wurtzite GaN (P63mc), interstitial Ir, charge +2, spin 1/2, about Cs symmetry, nucleus: N with 1 Ir at 1.74 Å and 2 Ga at 1.90 to 2.12 Å, 1.74 Å from the atom with the most spin
functional: r2SCAN on HSE06 geometries
remark: this charge is never the stable one; the sign means little, as η is near 1
e²Qq/h (¹⁴N): -2.48 MHz

AlN, Sc$_{\mathrm{Al}}$–Va$_{\mathrm{N}}$ center, charge -2, spin 1/2, about C1 symmetry, nucleus: N with 4 Al at 1.86 to 1.97 Å, 3.53 Å from the atom with the most spin
functional: PBEsol on HSE06 geometries
remark: the sign means little, as η is near 1
e²Qq/h (¹⁴N): -0.24 MHz

cubic BN, Mg$_{\mathrm{B}}$–Mg$_{\mathrm{B}}$ center, charge 0, spin 1, about C2v symmetry, nucleus: N with 4 B at 1.53 to 1.58 Å, 4.83 Å from the atom with the most spin, mean of 2 alike
functional: r2SCAN on HSE06 geometries
remark: probably depends on the cell's size
e²Qq/h (¹⁴N): 0.34 MHz
spin density integrated over the atom's Voronoi cell: 0.052 electrons